r2SCAN shifted to the HSE06 gap gives Cu₂O₃ (space group R3̄c) a calculated blueshift of the absorption onset from the bandgap of 0.14 eV, a photon energy hν at the 10 per micron onset of direct absorption of 2.24 eV, an α_direct at λ = 589 nm of 0.00 per μm and an ideal solar cell efficiency for a 0.5 μm thick absorber with direct absorption only of 16.7 %.